{"compound": "orthorhombic NiPd2", "space_group": "Pnma", "method": "r²SCAN", "Drude plasma energy ħΩ_p [eV]": 5.16, "root-mean-square Fermi velocity [×10⁵ m/s]": 4.41, "ρ0λ product [×10⁻¹⁶ Ω m²]": 11.4, "ħω_p,min [eV]": 5.05, "highest plasma frequency ωp in any direction [eV]": 5.35, "ρ0λ along the best axis [×10⁻¹⁶ Ω m²]": 10.6}